{"formula": "diamond cubic silicon", "case": "substitutional platinum (PtSi), charge -1, spin 1/2, about C1 symmetry, nucleus: Si with 1 Pt at 2.32 Å and 3 Si at 2.34 to 2.40 Å, 2.32 Å from the atom with the most spin", "xc": "PBEsol on HSE06 geometries", "remark": "not the lowest state that a search found; the ground state is unsure", "atomic spin population (Voronoi partitioning) [electrons]": 0.079}
{"formula": "3C-silicon carbide", "case": "silicon vacancy (VSi), 3C polytype, charge -1, spin 3/2, about Td symmetry, nucleus: Si with 4 C at 1.89 Å, 3.46 Å from the atom with the most spin, mean of 12 alike", "xc": "HSE06", "atomic spin population (Voronoi partitioning) [electrons]": -0.001}
{"formula": "β-Si3N4", "sg": "P63/m", "case": "Si on N's site next to a vacancy of N, charge -1, spin 1/2, on the N site with 3 Si at a mean 1.74 Å and the N site with 3 Si at a mean 1.74 Å, about C1 symmetry, nucleus: Si with 2 N at 1.77 Å and 2 Si at 2.17 to 2.48 Å, 3.1 Å from the atom with the most spin", "xc": "DD-PBE0 on HSE06 geometries", "remark": "this charge is never the stable one", "atomic spin population (Voronoi partitioning) [electrons]": 0.072}
{"formula": "α-quartz silicon dioxide", "sg": "P3_221, No. 154", "case": "germanium atom occupying a silicon lattice site complexed with a phosphorus atom occupying a silicon lattice site (GeSi–PSi), charge 0, spin 1/2, about C1 symmetry, nucleus: P with 4 O at 1.49 to 1.55 Å, part of the defect, 3.17 Å from the atom with the most spin", "xc": "DD-PBE0 on HSE06 geometries", "remark": "this charge is never the stable one", "atomic spin population (Voronoi partitioning) [electrons]": 0.006}